pristine (010) facet of Pnma NiSi (smallest lattice constant b), surface Ni atom (bonded to 5 Si, and to Ta of the adsorbate; 0.2 Å below the adsorbate-free surface's top heavy atom) beside intact adsorbed TaF5, coverage 0.89 per nm² | r²SCAN ΔSCF on r²SCAN+rVV10 geometries (remark: its lab check passed, but had no case like this; the thin slab distorts; the surface is metastable, as it has a lower form; partly dissociated, with a bond stretched by over 18%; its calibration, in a metal, may not carry over; at best metastable, as a reacted form is lower) | core-level Ni 2p3/2 binding energy (from the Fermi level, calibrated to one measured line) 853.92 eV